Simulation summary

Q: What does PBEsol give for monoclinic FeCoPd$_4$Pt$_{10}$ (space group C2/m)?
A: The electronic density of states near the Fermi level (within about 0.4 eV) is 1.137 states/eV per atom, the spin polarization ratio near the Fermi energy is -12.40 % and the largest single-site spin moment (m$_{max}$) is 3.167 Bohr magnetons.

Task: estimate the LDA result for Ba5Ga5Sn (space group P-6m2) (+1.2% biaxial strain in the (0001) plane).
Answer: electronic density of states near the Fermi level (within about 0.4 eV) 0.398 states/eV per atom